First-principles data

Formula  Symmetry  Case  Functional  Result
Cs5AgO2Te  P4/mmm, no. 123  -  r²SCAN  lattice constant a 5.983 Å; lattice constant c 9.923 Å; density 4.357 g/cm³; mean distance to the nearest neighbour 2.778 Å; mean distance from Ag to its 2 nearest neighbours 2.013 Å
potassium silver titanium selenide K2Ag2TiSe4  C222, no. 21  -  r²SCAN  lattice constant a 6.130 Å; lattice constant b 13.49 Å; lattice constant c 6.094 Å
Zr6VSb2  P-62m  -  PBEsol  lattice constant a 7.710 Å; lattice constant c 3.686 Å; density 7.366 g/cm³; mean distance to the nearest neighbour 2.828 Å; mean distance from Zr to its 2 nearest neighbours 2.811 Å
hexagonal chromium disilicide  -  substitutional tellurium impurity at the silicon site (Te_Si), 1 in 18  r²SCAN  lattice constant a 4.422 Å; lattice constant c 6.415 Å; mean distance from the doped site to its 10 nearest neighbours 2.622 Å; change in volume per atom 4.277 %